First-principles data

With PET-MAD-S 1.6 (machine-learned potential), we obtain for a neutral Ir-on-Ta antisite in TaWIr6 [P4/mmm] (32-atom cell, from the pure elements) a defect formation enthalpy ΔHf of 3.43 eV.

With DFT-HSE06, we obtain for a neutral Pd vacancy in Y7Pd2Se2 [Imm2] (33-atom cell, from the pure elements) (remark: doubtful: it includes the strain energy of another functional's geometry) a defect formation enthalpy ΔHf of 2.96 eV.